Calculated properties

At the HSE06 level, a neutral cadmium monovacancy (V_Cd) in FrCdCl3 (#221) (40-atom supercell, referenced to the pure elements) (remark: doubtful: it includes the strain energy of another functional's geometry) shows a formation energy of 6.3 eV.
At the CHGNet 0.3.0 (machine-learned potential) level, the (001) surface of Gd2S3-type Y2O3 (Pnma) (6.4 Å film) shows a surface energy of 0.9 J/m². When Y2O3 (cubic, Ia-3) is measured, the mean surface energy is 1.66 J/m² (surface enthalpy).
According to MACE-MPA-0 (machine-learned potential), a lithium-for-platinum substitution (Li_Pt) in L12 Pt3Ag (#221) (on 1 of 24 sublattice sites) has a substitution energy of -1.2 eV.
At the r2SCAN level, the (100) surface of Mg2C3 (Pnnm) (10.5 Å film) shows a surface energy of 1.5 J/m².
At the HSE12s level, a (100)-oriented Y2HfGa2 surface (#127) (t_film = 18.2 Å) shows a work function of 3.2 eV.
According to PBEsol, a (100)-oriented YbFe4Ge2 surface (#136) (t_film = 10.6 Å) (remark: doubtful) has a spin polarisation near the Fermi level of -34.79 %.
At the r2SCAN level, Cs6Tl3Ti3Br16Cl2 (I4mm) (far pair) shows a lattice constant a of 8.146 Å, a lattice constant c of 33.68 Å and a shortest distance between the two Cl atoms of 4.767 Å.
According to r2SCAN, Sr3Cu2O5 (#71) has a lattice constant a of 3.485 Å, a lattice constant b of 3.920 Å, a lattice constant c of 20.41 Å, a density of 5.598 g/cm³, a mean distance to the nearest neighbour of 2.130 Å and a shortest distance between two atoms of 1.945 Å.
According to r2SCAN+SOC, YPd2Sn (#194) has a density of states within about 0.4 eV of the Fermi level of 0.462 states/eV per atom.
According to r2SCAN, MnPdCo3Ni3 (Pm) has a formation energy of 0.0 eV per atom.
At the PBEsol level, VRh5 (#65) shows a density of states within about 0.2 eV of the Fermi level of 0.793 states/eV per atom, a shear modulus (Hill average) of 166.8 GPa, a Young's modulus (Hill average) of 419.3 GPa, a Poisson's ratio (Hill average) of 0.257, a longitudinal speed of sound in a polycrystal of 6.590 km/s and a transverse speed of sound in a polycrystal of 3.770 km/s.
According to MS0, a (010)-oriented Sr3Zn3Ga surface (#2) (t_film = 11.1 Å) (remark: doubtful: it includes the strain energy of another functional's geometry) has a surface energy of 0.4 J/m².
At the r2SCAN+SOC level, Cd substituting for Au in Nb6RhAu (Pm-3) (1 in 4) shows a substitution energy of 1.2 eV.
According to SevenNet-0 (machine-learned potential), a bromine-for-selenium substitution (Br_Se) (next to 2 Cd and 2 Zn) in Cd2ZnSe3 (#44) (on 1 of 15 sublattice sites) has a substitution energy of -0.2 eV.
At the HSE06 level, a neutral calcium monovacancy (V_Ca) in CaY2Pd (#123) (32-atom supercell, referenced to the pure elements) (remark: doubtful: it includes the strain energy of another functional's geometry) shows a formation energy of 1.1 eV.
According to r2SCAN, a cadmium-for-aluminum substitution (Cd_Al) (site 2 of 2) in D022 niobium trialuminide (#139) (on 1 of 27 sublattice sites) has a substitution energy of 1.3 eV.
According to HSE06, the (010) surface of MnBiO4 (Cmmm) (10.1 Å film) (remark: doubtful: it includes the strain energy of another functional's geometry) has a surface energy of 0.8 J/m².
According to r2SCAN+D3(BJ), a (001)-oriented CaPd4P2 surface (#136) (t_film = 7.4 Å) has a surface energy of 1.7 J/m².
At the r2SCAN level, a (11-20)-oriented Mg2BiN surface (#166) (t_film = 4.9 Å) shows a surface energy of 1.2 J/m².
According to r2SCAN, Nb3Cr (#225) has a lattice constant a of 6.389 Å.
According to PBEsol, a (110)-oriented MgSc3Fe2 surface (#123) (t_film = 8.8 Å) has a net magnetic moment of 0.3 μB per atom.
At the HISS level, a (110)-cut slab of Ti2NbRu3 (approx. thickness: 9 Å, orientation: {110} (parent cubic basis), substitution: Al for outermost Ru) shows a computed band gap of 0.0 eV.
At the HSE06 level, 1T-platinum(IV) sulfide shows a computed widest gap near the Fermi level of 1.203 eV and a computed gap between filled and empty levels of 1.203 eV. In the lab, PtS2 (P-3m1) shows a band gap of 0.95 eV (layer-type structure).
According to PBEsol, a (001)-oriented Mo2IrNiGe2 surface (#115) (t_film = 6.3 Å) has a surface energy of 1.7 J/m².
According to r2SCAN, a neutral tantalum monovacancy (V_Ta) (site 3 of 3) in Ta6NbWC8 (#71) (32-atom supercell, referenced to the pure elements) (remark: doubtful) has a formation energy of 3.7 eV.
At the PBEsol+D3(BJ) level, a (100)-oriented calcium dioxide surface (#33) (t_film = 3.5 Å) shows an ionization potential of 4.8 eV.
According to r2SCAN, Ba5CaMg4 (P4/mmm) has a volume of 45 Å³ per atom.
According to LDA, Cs2TlVSe4 (#121) (remark: doubtful: it includes the strain energy of another functional's geometry) has a formation energy of -0.8 eV per atom.
According to r2SCAN+D3(BJ)-ATM, Cu substituting for Ag in Au5AgGa2 (I4/mcm) (1 in 4) has a density of states within about 0.4 eV of the Fermi level of 0.236 states/eV per atom.
According to mBEEF, a selenium-for-phosphorus substitution (Se_P) in ordered AlP0.25As0.25Sb0.5 (#38) (on 1 of 4 sublattice sites) (remark: doubtful) has a net spin moment of the cell of 0.108 μB and a largest spin moment on one atom of 0.012 μB.
At the vdW-DF-cx level, La5Pd2Au (#140) shows a density of states within about 0.4 eV of the Fermi level of 1.172 states/eV per atom.
According to r2SCAN, ordered Zn0.5Cd1.5GePbAs4 (#5) has a density of states within about 0.4 eV of the Fermi level of 0.178 states/eV per atom and an energy of mixing from Zn2GePbAs4 and Cd2GePbAs4 in the I-42m structure of 4.206 meV/atom.